Simulation summary

Q: What does r2SCAN-D4//rev-vdW-DF2 give for solid Sr(C9H10BN6)2 (C9H10BN6 has SMILES c1cnn([BH-](n2cccn2)n2cccn2)c1) (molecular crystal, space group P21/c, 4 formula units per primitive cell) (remark: the same calculation in rev-vdW-DF2 missed its lab check on differences between like compounds)?
A: The static sublimation energy (no vibrations) is 155.9 kJ/mol, the sublimation enthalpy at 298 K (estimated as the static energy minus 2RT) is 150.9 kJ/mol and the D4 dispersion part of the static sublimation energy is 101.4 kJ/mol.

Q: What does LDA give for W-doped rutile TiO2 (2 W on Ti sites and 1 Ti vacancy per 8 formula units) (lowest arrangement found, stress-free, space group C2/m, the ideal rutile cell's axes a ≤ b, single domain at 0 K and fixed strain) (remark: the same calculation in r2SCAN+rVV10 missed its lab check; undoped rutile TiO2 comes out much too soft)?
A: The permittivity between fields of ±1 MV/cm (along b) is 94.8, the polarization induced by 1 MV/cm (along b) is 8.30 μC/cm² and the energy density stored at 1 MV/cm (along b) is 4.18 J/cm³.